DFT results

Crystal & Space group & System & Theory & Result & measured \\
\hline
Li2InGaSe2Te2 & Fmm2 & - & HSE06 & mass density 4.577 g/cc; average distance from each atom to its closest neighbor 2.538 angstrom & - \\
AgAlS2 & R3m & - & PBEsol & mass density 4.594 g/cc; average distance from each atom to its closest neighbor 2.395 angstrom; cell length a 3.501 angstrom; c 20.33 angstrom; d_min(Ag–any atom) 2.377 angstrom & AgAlS2 (chalcopyrite, I-42d): density = 3.94 g/cm³ \\
TlIH₆ & R3̄m & - & PBEsol & mass density 6.064 g/cc; average distance from each atom to its closest neighbor 1.413 angstrom; cell length a 4.037 angstrom; c 19.63 angstrom; mean radius of the first coordination shell around the hydrogen site 1.043 angstrom & - \\
Cd3SnSe2Te2 & R3m & - & r²SCAN & mass density 6.815 g/cc; average distance from each atom to its closest neighbor 2.948 angstrom; cell length a 4.223 angstrom; c 41.13 angstrom; mean distance d_avg of the 6 nearest atoms from the Cd site 2.960 angstrom & - \\
B2 AlIr & Pm3̄m & +1.5% strain applied along the [001] axis & r²SCAN & mass density 13.51 g/cc; average distance from each atom to its closest neighbor 2.597 angstrom; shortest Ir–neighbor distance in the first coordination shell 2.597 angstrom; distance from iridium to the furthest atom in its first coordination sphere 2.597 angstrom; strain averaged over the two transverse directions -0.527 % & unstrained AlIr (Pm-3m): density = 13.709 g/cm³ (X-ray) \\
Ru₂Bi₃ScO₉ & C2/m & - & PBEsol & mass density 8.790 g/cc; average distance from each atom to its closest neighbor 2.063 angstrom; cell length a 16.74 angstrom; lattice parameter b 5.762 angstrom; c 4.004 angstrom; interaxial angle β in the conventional cell 94.98 deg & - \\
ZnCd₃SeTe₃ & P3m1 & - & PBEsol & mass density 5.767 g/cc; average distance from each atom to its closest neighbor 2.681 angstrom; cell length a 4.436 angstrom; c 14.60 angstrom; mean distance d_avg of the 4 nearest atoms from the Zn site 2.671 angstrom & - \\
ZnPt₆Nb & P4/mmm & - & r²SCAN & mass density 18.10 g/cc; average distance from each atom to its closest neighbor 2.771 angstrom; cell length a 3.955 angstrom; c 7.793 angstrom; mean distance d_avg of the 12 nearest atoms from the Nb site 2.776 angstrom & - \\
CdHg2Zn2Se5 & R3m & - & r²SCAN & mass density 6.492 g/cc; average distance from each atom to its closest neighbor 2.551 angstrom; cell length a 4.198 angstrom; c 52.25 angstrom; mean distance d_avg of the 4 nearest atoms from the Se site 2.588 angstrom & - \\
rock-salt YSe & Fm-3m & - & r²SCAN & mass density 5.840 g/cc; average distance from each atom to its closest neighbor 2.879 angstrom; cell length a 5.758 angstrom; mean distance d_avg of the 6 nearest atoms from the Se site 2.879 angstrom & a = 5.71 Å (rock-salt) \\
IrAg2Ni & I4/mmm & - & r²SCAN & mass density 12.99 g/cc; average distance from each atom to its closest neighbor 2.671 angstrom; cell length a 3.777 angstrom; c 8.361 angstrom; mean distance d_avg of the 12 nearest atoms from the Ag site 2.768 angstrom & - \\
cobalt monogermanide & P6/mmm & - & r²SCAN & mass density 8.114 g/cc; average distance from each atom to its closest neighbor 2.402 angstrom; cell length a 4.930 angstrom; c 3.838 angstrom; mean distance d_avg of the 10 nearest atoms from the Co site 2.435 angstrom & CoGe (Ni3Sn4 type, C2/m): density = 8.24 g/cm³ (pycnometric) \\